Simulation summary

MgC2O4 in P21/c was studied in HSE06, where its magnetization M equals 0.00 μB/atom. Within r2SCAN, Pt1 Rh1 Zn2 in Fm3̄m is found to have a mean atomic volume of 13.6 Å^3/atom. LiPt2Zn in R3m was studied in r2SCAN, where its ρ equals 13.52 g/cc, its formation energy with respect to competing phases equals 143 meV per atom, its energy of cohesion equals 4.11 eV atom⁻¹ and its electronic DOS g(EF) equals 0.46 per eV per atom. RhPS in R3 was studied in GW (G0W0 from r2SCAN), where its calculated band gap Eg equals 2.16 eV. Within PBEsol, Al2 Pd1 Ru1 in Fm3̄m is found to have a mean atomic volume of 13.4 Å^3/atom. beta-SrCN2 in R-3m was studied in PBEsol, of the electrons alone, at long wavelengths, where its index of refraction equals 1.803 and its double refraction equals 0.455. Within PBEsol, KCuAu2S2 in P21/m is found to have a mean atomic volume of 24.6 Å^3/atom. B2 Ir3 Sc1 in P6/mmm was studied in r2SCAN, where its mean atomic volume equals 12.8 Å^3/atom. Within r2SCAN+rVV10, Cl4 Cu1 Li3 in Pm3̄m is found to have a mh* along the heaviest direction of 1.04 mₑ, a splitting between the top two valence bands at the VBM of 0.00 eV, a closest approach in energy of the next band to the lowest conduction band in the vicinity of the CBM of 2.93 eV, a minimum splitting between the top two valence bands near the VBM of 0.00 eV, a splitting between the spin-up and spin-down conduction band minima of 0.00 eV and a splitting between the spin-up and spin-down valence band maxima of 0.00 eV. Within r2SCAN, Mg1 Rh2 Sn2 Ti2 in I4̄2d (gap: G0W0, wavelength: 589, thickness: 30) is found to have a calculated Kane energy at the minimum direct band gap of 0.01 eV. NbOBr2 in C2 was studied in HSE06, where its calculated Eg^dir equals 1.89 eV. Br5 Cs3 H1 K1 in P6̄2m was studied in the Bethe-Salpeter equation (on r2SCAN's bands), where its BSE binding energy of the lowest singlet exciton equals 0.913 eV, its energy of the first bright exciton relative to the lowest singlet exciton equals 0.000 meV, its splitting between the lowest singlet and the first non-dark singlet equals 0.000 meV, its total oscillator strength f_tot of the first bright exciton equals 3.82 per nm³, its oscillator strength f of the lowest-energy bright exciton, maximized over light polarization equals 11.5 per nm³ and its singlet–triplet energy gap ΔEST equals 885.6 meV.